Simulation summary

Calculations on Cs3PdF5 [Pnma] with the Bethe-Salpeter equation (on r²SCAN's bands) yield a Bethe-Salpeter binding energy E_b of the first singlet exciton of 4.246 eV, an E(first non-dark singlet) − E(S_1) of 3055 meV and a ΔE_ST of 566.5 meV.
Calculations on 2H-lead(II) iodide with r²SCAN+rVV10 yield a m_e* of 0.37 m0.